4-atom molybdenum cluster on an unsupported MoS2 monolayer with one out of 16 upper-layer S atoms missing, most stable cluster geometry obtained, surface reaction not included / PBEsol (remark: the same calculation in r2SCAN+rVV10 missed its lab check; each separated part has a vacancy of its own; rests on an intact structure that is metastable against reacting with the surface) / cluster binding energy per atom vs. separated adatoms on the surface (positive = bound): 0.35 eV / energy to remove one atom from the cluster as an isolated adatom: 0.94 eV / E_2 + E_2 − E_N (adsorbed clusters, N the total number of atoms): 0.20 eV
the gas-phase dissociation La(OH) → La + OH / r²SCAN-D4//ωB97X-D3(BJ) (remark: not checked against measurements; an atom's spin-orbit lowering may be too small) / ΔE_diss(0 K): 5.20 eV
gas-phase dissociative electron attachment e⁻ + Ti(NMe2)(OH) → Ti(OH)⁻ + NMe2 / B2GP-PLYP-D3(BJ)//ωB97X-D3(BJ) (remark: not checked against measurements) / thermochemical threshold E_th(0 K): 2.96 eV
orthorhombic In4 Rh2 Sc5 (Pbam, no. 55), after r2SCAN structural relaxation, unit cell with c < a < b / r²SCAN+SOC + Boltzmann transport with a constant mean free path (remark: the same calculation in r2SCAN missed its lab check; so anisotropic that a polycrystal's value can lie far from the mean) / 295 K Hall concentration (unsigned, from the mean Hall coefficient): 4.52 ×10²² cm⁻³ / ratio of Hall mobility to mean free path (in nm) at 295 K: 0.598 cm²/(V s)
SiCl3N(CH3)2/CoSi(100) with mixed Co/Si termination / rev-vdW-DF2 (remark: an adsorbed state has a lower form, perhaps behind a barrier) / minimum bond length from adsorbed-species chlorine to surface cobalt: 2.40 Å / C–N bond length in the adsorbate: 1.47 Å / N–Si bond length in the adsorbate: 1.71 Å / longest Si-Cl bond length in the adsorbate: 2.08 Å
process e⁻ + MnI(CO)5 → MnI(CO)4⁻ + CO (DEA, gas phase) / ωB97M-V//ωB97X-D3(BJ) (remark: not checked against measurements) / thermochemical threshold E_th(0 K): -1.09 eV
single N-for-O substitution in an amorphous InGaZnO4 model obtained by cooling at 3 K ps⁻¹, O site with d(O–Ga) = 1.87 Å, d(O–Zn) = 2.06 Å, d(O–In) = 2.12 Å in the defect-free cell / HISS (remark: a learned potential made the glass; not checked against measurements, and a related check on crystals missed; a single hole may be bound too weakly; one site in one model) / effective correlation energy U_eff: 0.00 eV
polar orthorhombic (Pca21) ZrO2 with Ba on 3.12% of the cation sites and compensating vacancies on 1.56% of the O sites, (111) layer under equibiaxial strain of +1%, one Zr31BaO63 special quasi-random cell, domain-wall-free switching through Pbcm with oxygen displaced across the cation layers / HSE06 on r²SCAN+rVV10 geometries / calculated band gap (at the transition state): 5.0 eV
HCl adsorbed on α-cristobalite SiO2(101) with 4.9 F per nm², coverage 0.61 per nm², intact / RPA+rSE@PBEsol//r²SCAN+rVV10 (remark: not checked against measurements) / adsorption energy, negative when adsorption is favourable: -0.20 eV
Mo(N(CH3)2)(ads) on Mo5Si3(110) with outermost Si layer / RPBE//rev-vdW-DF2 (remark: the same calculation in rev-vdW-DF2 missed its lab check) / reaction energy to form it from solid molybdenum and gaseous CH4, NH3 and H2: 2.43 eV
one N atom replacing one O atom in amorphous In-Ga-Zn oxide (In:Ga:Zn atomic ratio 5:1:3), site: O, original bond lengths: O–Zn 1.91 and 1.98 Å, O–In 2.16 and 2.23 Å / r²SCAN (remark: a learned potential made the glass; not checked against measurements, and a related check on crystals missed; a single hole may be bound too weakly; one site in one model) / effective correlation energy U_eff: -0.12 eV
addition reaction MoO2F2 + Si2H6 → MoO(SiH3O)(SiH3)F2 in the gas phase / ωB97X-D3(BJ) / Hirshfeld charge of Mo in the first reactant: 1.10 e / length of the Si-Si bond of the second reactant that undergoes reaction: 2.33 Å / MBO of the reacting Si–Si bond in reactant 2: 0.95 / q_Hirshfeld(Si) at the reaction site in reactant 2: 0.2 e
amorphous Ga2O3 (a-Ga2O3), Ga atom (bonded to 4 O; 3.39 Å from the defect) at interstitial H (charge +1; as a hydroxyl; nearest metals Ga at 2.4 Å, Ga at 2.5 Å, Ga at 3.0 Å, Ga at 3.3 Å and Ga at 3.4 Å) / LAK on r²SCAN geometries (remark: such values missed their lab check; a learned potential made the glass) / quadrupole interaction constant C_Q of the ⁷¹Ga nucleus: 21.1 MHz
Mo(110)/a-Al2O3/Mo(110) (+6.2 O/nm²), O atom (bonded to 2 Al at 1.73 to 1.84 Å and 1 Mg at 1.93 Å; bonded to the added Mg; 3.8 Å into the amorphous Al2O3 from the electrode's outer plane) at Mg on Al's site (2.5 Å into the amorphous Al2O3 from the electrode's outer plane) in a stack / r²SCAN (remark: one small model of the interface; the stack has a lower, rebuilt form) / Bader atomic charge Q_B(O) in the electronic ground state: -1.70 e / electron gain on the core-hole atom in bands within about 1 eV of the Fermi level: 0.00
Cl adatom on a freestanding 1T-phase HfSe2 monolayer / HSE06 (remark: depends on the cell's size; not checked against measurements) / binding energy of the free neutral atom to the sheet (positive if bound): 0.88 eV
cubic Al (aluminum) (Fm-3m, no. 225), isolated [100] nanowire with a diameter of 2.35 nm, made, 109-atom repeat unit / PBEsol on rescaled r²SCAN geometries (remark: not checked against measurements) / energy per atom relative to the bulk crystal at 0 K: 0.204 eV atom⁻¹ / excess energy per unit nominal surface area at 0 K: 1.19 J m-2
CoSi2 (Fm-3m), free-standing 0.75 nm thick (110) film, 4 atomic layers, with 5 O atoms/nm² adsorbed in an ordered layer on the top face / r²SCAN (remark: not checked against measurements) / adsorption energy per O atom relative to ½ O2 (negative = bound, no ZPE): -3.75 eV
the transition state of the gas-phase reaction MoOF4 + Si(NH2)(OSiH3)3 → Mo(OSi(OSiH3)3)(NH2)F4, singlet path; second reactant: a molecular model of an amino group on oxide; surface modeled: silicon oxynitride / ωB97X-D3(BJ) / bond-breaking Si···N distance: 2.27 Å / Mayer bond order (MBO) of the Si–N bond being broken: 0.42 / d(Mo–N) of the forming bond: 2.02 Å / BO_Mayer(Mo–N) of the forming bond: 0.98 / d(Si–O) of the forming bond: 1.73 Å / BO_Mayer(Si–O) of the forming bond: 0.79
first transition state in the aqueous cleavage of the Si-O bond of Si(OSiH3)(OH)2-OSiH3 (a cluster model of SiO2) by water (helped by H2PO4⁻), 3 further explicit waters, etchant at 1 mol/L, associative path; at this point: Si-O forms / B3LYP-D4/C-PCM / r(Si–O_leaving): 1.656 Å / imaginary frequency (absolute value): 111 1/cm / incipient Si–O bond length: 2.419 Å / ∠(incoming group···central atom–leaving group): 79 °
dissociation of adsorbed SiCl2CH3 into adsorbed SiClCH3 and an adsorbed Cl atom on Si-terminated PtSi(011) (axes b < a < c) / harmonic transition-state theory on r²SCAN+rVV10//rev-vdW-DF2 (remark: the same calculation in rev-vdW-DF2 missed its lab check on barriers) / base-10 logarithm of the forward reaction rate constant in s⁻¹ at 200 °C: 7.5 / base-10 logarithm of the forward reaction rate constant in s⁻¹ at 300 °C: 8.4 / base-10 logarithm of the forward reaction rate constant in s⁻¹ at 400 °C: 9.1 / log10 of the reverse rate constant in s⁻¹ at 300 °C, per site at unit coverages: 6.4
amorphous HfO2 with 6.7 OH/nm², reaction Hf(NEtMe)4 → HfC12H32N4(H)* (in which the surface's O-H bond parts, with what it took from the surface in brackets; Hf(NEtMe)4 = tetrakis(ethylmethylamido)hafnium) at a full inhibitor layer of bis(dimethylamino)dimethylsilane (bound by SiMe2(NMe2)2 + H* → SiC4H12N* + C2H7N; 1.7 per nm²), 1.19 nm² surface unit cell / optB88-vdW//r²SCAN+rVV10 (remark: not checked against measurements; one patch of a glass that a learned potential made) / transition-state energy relative to the separated reactants: -0.78 eV / ΔE‡ (from the adsorbed state): 0.55 eV / ΔE_TS, inhibited minus uninhibited surface, each at its best site: 0.96 eV
gas-phase dissociative electron attachment e⁻ + ZrCl3(NMe2) → ZrCl3⁻ + NMe2 / B2GP-PLYP-D3(BJ)//ωB97X-D3(BJ) (remark: not checked against measurements; a ground state's spin is unsure; spin-contaminated) / thermochemical threshold E_th(0 K): 2.70 eV
a-Si3N4 with an areal density of 4.3 per nm² for NH2 and 4.3 per nm² for NH, HfCl4 adsorbed on a full inhibitor layer of acetic acid (bound by AcOH + NH2* → C2H3O2* + NH3; 4.3 per nm²), less one molecule per cell,, 1.16 nm² surface unit cell / ωB97M-V//r²SCAN+rVV10 (remark: not checked against measurements; one patch of a glass that a learned potential made; the slab has a lower form) / molecular E_ads, negative for exothermic adsorption: -2.32 eV
the gas-phase ion-pair formation e⁻ + Ni(acac) → Ni⁺ + acac⁻ + e⁻, acac: acetylacetonato / r²SCAN-D4//ωB97X-D3(BJ) (remark: not checked against measurements) / thermochemical threshold E_th(0 K): 9.70 eV